Simulation summary

tetragonal NpOS (P4/nmm); DFT (r2SCAN); incompressibility 137 GPa
orthorhombic TaPd2Cu (Pmmn); DFT (r2SCAN); ε″ (interband, 3 eV) 19; ε″ (interband, 5 eV) 11
tetragonal RhTaO4 (I41md); DFT (r2SCAN); ⟨V_Bader⟩(Rh) 11.7 Å³; ⟨V_Bader⟩(Ta) 9.0 Å³; ⟨V_Bader⟩(O) 11.6 Å³
monoclinic ordered LiGaSe1.5S0.5 (C2); hybrid DFT (HSE06); calculated band gap E_g 3.39 eV
tetragonal RuIrO4 (I41md); DFT (r2SCAN); reflectivity at 450 nm 18 %; reflectivity at 550 nm 22 %; reflectivity at 633 nm 42 %; reflectivity at 650 nm 44 %
Ni20Al3B6 (Fm-3m); DFT (r2SCAN); absorption cross section per unit volume of a small sphere in water from 400 to 700 nm 18 μm²/μm³; absorption cross section per unit volume of a small sphere in water from 700 to 1350 nm 4.8 μm²/μm³
BaCu2V2O8 (P-1); r²SCAN+U; V_zz at the Ba nucleus -6.17 ×10²¹ V/m²; EFG asymmetry parameter η at the Ba site 0.62; magnitude of the Ba quadrupole coupling constant 35.2 MHz; frequency of the uppermost Ba NQR line 18.7 MHz; V_zz at the Cu nucleus -17.4 ×10²¹ V/m²; EFG asymmetry parameter η at the Cu site 0.09
cubic MnRh3S4 (P-43m); DFT (r2SCAN); ⟨V_Bader⟩(Mn) 9.6 Å³; ⟨V_Bader⟩(Rh) 18.6 Å³; ⟨V_Bader⟩(S) 22.7 Å³
monoclinic La4CoPt (C2/c); DFT (r2SCAN); unscreened plasma frequency 1.81 eV; rms electron group velocity at E_F 2.22 ×10⁵ m/s; ρ_0 × λ 35.4 ×10⁻¹⁶ Ω m²; minimum unscreened plasma frequency 1.61 eV; ω_p,max 2.04 eV; ρ_0λ along the best axis 29.4 ×10⁻¹⁶ Ω m²
monoclinic Zr4CSe5 (C2/m); DFT (r2SCAN); volume 21.5 Å^3/atom
orthorhombic AgPb2NpS5 (Cmc21); r²SCAN+rVV10; site-resolved magnetic moment (Ag) -0.06 μ_B; site-resolved magnetic moment (Np) 2.43 μ_B
V6W5Al (Cmmm); DFT (r2SCAN); average V Bader charge 0.70 e; average W Bader charge -0.91 e; average Al Bader charge 0.36 e